DFT results

formula  symmetry  method  result
Y2NiCu2  C2/m  r2SCAN meta-GGA  field gradient Vzz (Ni) -3.91 ×10²¹ V/m²; field gradient's asymmetry (Ni) 0.75; quadrupole coupling size (Ni) 15.3 MHz; highest NQR line (Ni) 8.35 MHz
SrZnAsF  P4/nmm  r2SCAN meta-GGA  electron density of states mass 0.39 m_e; effective density of conduction states at 300 K 6.2e+18 per cm³; distance to the next conduction band 0.76 eV; hole mass 0.47 m_e; hole density of states mass 3.3 m_e; effective density of valence states at 300 K 1.5e+20 per cm³